Calculated properties

compound; space group; case; theory; result
Ba2SrPbSe4; P2/m; +2.25% biaxial strain in the (001) plane, other dimensions held; PBEsol; "total energy per atom referenced to zero strain 9.535 meV/atom; average in-plane stress (tensile positive) 2.025 GPa"
Ba4PBiO; #107; [100], [001] shear strain component = +2.25%; vdW-DF-cx; "total energy per atom referenced to zero strain 0.836 meV/atom; shear stress 0.349 GPa"
vacancy-ordered double perovskite rubidium hexachlorostannate(IV); -; +2% [001] uniaxial strain, lateral dimensions fixed; MACE-MPA-0 (machine-learned potential); "total energy per atom referenced to zero strain 0.508 meV/atom; uniaxial tensile stress (negative in compression) 0.262 GPa"
AlSiP; #156; (0001) plane strained biaxially by -1.5%; PBEsol+D3(BJ); "total energy per atom referenced to zero strain 5.771 meV/atom; average in-plane stress (tensile positive) -3.098 GPa"